Computed values

When O substituting for N at the 180° domain wall on (11-20) in wurtzite GaN (inversion domain boundary of armchair type, q = +1, areal defect density 1/(114 Å²)) is calculated with r2SCAN on r2SCAN+rVV10 geometries (remark: not checked against measurements; uncorrected for its images' field, which can attract the wall), the binding energy of the defect to the domain wall, positive for attraction is 0.165 eV and the absolute difference in defect energy between the two domains is 0.000 eV.